compound & symmetry & system & functional & remark & result \\
\hline
zirconium platinum antimonide (ZrPt₅Sb) & P4/mmm, No. 123 & Ta_Zr center, 1 out of 4 & DFT-HSE06 & - & average DOS within approximately ±0.4 eV of the Fermi level 0.420 states/eV per atom \\
rubidium carbide (RbC) & Pnma, No. 62 & V_C× center (5-fold site), 32-atom host supercell & DFT-HSE06 & doubtful: two programs disagree under PBEsol & maximum local spin moment 1.561 μ_B \\
indium gallium phosphide (In₃Ga₂P₅) & I-4m2, No. 119 & (100) surface plane, 8.0 Å thick & DFT (LDA) & doubtful: it includes the strain energy of another functional's geometry & surface energy σ 0.8 J m⁻² \\
YCuSi & P63/mmc & neutral Y vacancy, 24-atom cell & DFT-r2SCAN & - & mean outward relaxation of the nearest neighbours around the defect -0.022 angstrom; largest displacement magnitude among host-lattice atoms 0.057 angstrom \\
Mg-Au-In compound Mg₄Au₂In & R-3m, No. 166 & (10-11) surface plane, 7.9 Å thick & rev-vdW-DF2 & doubtful: it includes the strain energy of another functional's geometry & surface energy σ 0.9 J m⁻² \\
delafossite AgInO2 & R-3m & V substituting for In, 1 in 7 & AK13 & - & total magnetic moment per cell 2 μ_B; maximum local spin moment 1.969 μ_B \\
AsPd₂Te(11-20) slab & P-6m2, No. 187 & 4.0 Å thick & DFT-PBEsol & doubtful & average DOS within approximately ±0.2 eV of the Fermi level 0.765 states/eV per atom \\
Ni-Ag-Cu compound NiAgCu₃ & R3m, No. 160 & (11-20) surface plane, 5.2 Å thick & r2SCAN+rVV10 & - & work function φ 4.4 eV \\
cubic Li₂S(110) slab & - & 22.1 Å thick & PBEsol+D3(BJ) & - & surface energy σ 0.9 J m⁻² \\
indium rhodium fluoride (InRhF₆) & R-3, No. 148 & Co_Rh center, 1 out of 4 & DFT-HSE06 & doubtful: it includes the strain energy of another functional's geometry & substitution energy E_sub -1.6 eV \\
MoPt8 & I4/mmm & - & MEAM (force field) & - & bulk modulus 287 GPa \\
Y-Pd-Bi compound Y₆PdBi₂ & P31m, No. 157 & V_Bi× center, 27-atom host supercell & DFT-PBEsol & - & average DOS within approximately ±0.4 eV of the Fermi level 1.302 states/eV per atom \\